Calculated properties

According to DFT-r2SCAN, a neutral C vacancy in Hf4C3N [Pm-3m] (32-atom cell) has an average outward displacement of the defect's nearest neighbors of 0.084 angstrom and a maximum host-atom displacement of 0.088 angstrom. At the DFT-r2SCAN level, V<sub>Ge</sub><sup>×</sup> (site 1 of 9) in ordered Ge<sub>0.9</sub>Si<sub>0.1</sub> [Cm] (30-atom cell) shows an average outward displacement of the defect's nearest neighbors of -0.323 angstrom and a maximum host-atom displacement of 0.435 angstrom. According to r2SCAN+D3(BJ), V<sub>Sb</sub><sup>×</sup> (6-fold site) in antimonselite (Sb<sub>2</sub>Se<sub>3</sub>) (40-atom cell) has an average outward displacement of the defect's nearest neighbors of -0.057 angstrom and a maximum host-atom displacement of 0.412 angstrom. At the DFT-PBE level, V<sub>Ga</sub><sup>×</sup> (site 3 of 5) in In<sub>2</sub>Ga<sub>5</sub>As<sub>7</sub> [P1] (28-atom cell) shows an average outward displacement of the defect's nearest neighbors of -0.218 angstrom and a maximum host-atom displacement of 0.276 angstrom. At the PBE+D3(BJ) level, V<sub>Ga</sub><sup>×</sup> in TlGaGe<sub>2</sub>Te<sub>2</sub> [R3m] (24-atom cell) shows an average outward displacement of the defect's nearest neighbors of -0.461 angstrom and a maximum host-atom displacement of 0.677 angstrom. According to DFT-PBE, a neutral As-on-Al antisite (site 2 of 4) in Al4BAs5 [R3m] (40-atom cell) has an average outward displacement of the defect's nearest neighbors of 0.128 angstrom and a maximum host-atom displacement of 0.152 angstrom. At the DFT-PBEsol level, Ru<sub>Ga</sub><sup>×</sup> in Ru<sub>3</sub>Ga [P6<sub>3</sub>/mmc] (24-atom cell) shows an average outward displacement of the defect's nearest neighbors of -0.017 angstrom and a maximum host-atom displacement of 0.058 angstrom. According to DFT (LDA), a neutral P vacancy (site 2 of 2) in Ga3PAs2 [P3m1] (36-atom cell) has an average outward displacement of the defect's nearest neighbors of -0.227 angstrom and a maximum host-atom displacement of 0.392 angstrom. At the DFT-r2SCAN level, V<sub>La</sub><sup>×</sup> in LaAgSb<sub>2</sub> [P4/nmm] (32-atom cell) shows an average outward displacement of the defect's nearest neighbors of -0.025 angstrom and a maximum host-atom displacement of 0.038 angstrom. According to DFT-PBEsol, V<sub>Ge</sub><sup>×</sup> in ordered Ge<sub>0.5</sub>SiSn<sub>0.5</sub>C [P3m1] (24-atom cell) has an average outward displacement of the defect's nearest neighbors of -0.445 angstrom and a maximum host-atom displacement of 0.490 angstrom. At the DFT-PBEsol level, Y<sub>Sc</sub><sup>×</sup> (site 1 of 2) in YSc<sub>2</sub>AlN<sub>4</sub> [P2/m] (32-atom cell) (remark: doubtful: the cell's symmetry or starting geometry may have kept it from a lower structure) shows an average outward displacement of the defect's nearest neighbors of 0.065 angstrom and a maximum host-atom displacement of 0.122 angstrom. According to DFT-PBEsol, V<sub>W</sub><sup>×</sup> in WRe<sub>2</sub> [P-3m1] (24-atom cell) has an average outward displacement of the defect's nearest neighbors of -0.035 angstrom and a maximum host-atom displacement of 0.582 angstrom. According to DFT-r2SCAN, a neutral Sc vacancy (site 1 of 2) in Sc2In3AlN6 [Pm] (24-atom cell) has an average outward displacement of the defect's nearest neighbors of 0.152 angstrom and a maximum host-atom displacement of 0.175 angstrom. According to DFT-PBE, V<sub>La</sub><sup>×</sup> in cubic Laves phase LaIr<sub>2</sub> (24-atom cell) has an average outward displacement of the defect's nearest neighbors of -0.051 angstrom and a maximum host-atom displacement of 0.431 angstrom. According to DFT-PBEsol, V<sub>C</sub><sup>×</sup> (next to 3 Ge and 1 Si) in ordered Ge<sub>0.5</sub>Si<sub>0.5</sub>C [P6<sub>3</sub>mc] (32-atom cell) has an average outward displacement of the defect's nearest neighbors of -0.037 angstrom and a maximum host-atom displacement of 0.045 angstrom. At the DFT-PBEsol level, V<sub>Ge</sub><sup>×</sup> in ordered Ge<sub>0.5</sub>Sn<sub>0.25</sub>Si<sub>0.25</sub>O<sub>2</sub> [Immm] (36-atom cell) shows an average outward displacement of the defect's nearest neighbors of 0.104 angstrom and a maximum host-atom displacement of 0.244 angstrom. According to rev-vdW-DF2, a neutral Se-on-Te antisite (site 2 of 3) in W3MoSe5Te3 [P3m1] (36-atom cell) has an average outward displacement of the defect's nearest neighbors of -0.054 angstrom and a maximum host-atom displacement of 0.054 angstrom. At the PBE+D3(BJ) level, V<sub>Se</sub><sup>×</sup> (site 5 of 6) in ordered Sb<sub>2</sub>S<sub>1.5</sub>Se<sub>1.5</sub> [Pm] (40-atom cell) shows an average outward displacement of the defect's nearest neighbors of -0.244 angstrom and a maximum host-atom displacement of 0.260 angstrom. According to DFT-PBEsol, V<sub>Zn</sub><sup>×</sup> in ordered Mg<sub>0.5</sub>Zn<sub>0.5</sub>O [P3m1] (36-atom cell) has an average outward displacement of the defect's nearest neighbors of 0.284 angstrom and a maximum host-atom displacement of 0.621 angstrom. According to DFT-PBE, a neutral S-on-Se antisite in Cd4S3Se [P-43m] (32-atom cell) has an average outward displacement of the defect's nearest neighbors of -0.085 angstrom and a maximum host-atom displacement of 0.085 angstrom. At the DFT-r2SCAN level, a neutral N vacancy (site 4 of 4) in WMo7N8 [Pmm2] (32-atom cell) shows an average outward displacement of the defect's nearest neighbors of -0.020 angstrom and a maximum host-atom displacement of 0.043 angstrom. At the DFT-PBEsol level, V<sub>O</sub><sup>×</sup> (3-fold site) in LaSc<sub>2</sub>BiO<sub>6</sub> [R3] (30-atom cell) shows an average outward displacement of the defect's nearest neighbors of 0.139 angstrom and a maximum host-atom displacement of 0.669 angstrom. At the r2SCAN+rVV10 level, Te<sub>Sb</sub><sup>×</sup> in SnSb<sub>2</sub>Te<sub>4</sub> [R-3m] (28-atom cell) shows an average outward displacement of the defect's nearest neighbors of 0.038 angstrom and a maximum host-atom displacement of 0.068 angstrom. According to DFT-PBEsol, neutral antisite Al on the Ga sublattice in InGaAl₄P₄As₂ [No. 5] (48-atom host supercell) has an average outward displacement of the defect's nearest neighbors of 0.002 angstrom and a maximum host-atom displacement of 0.007 angstrom.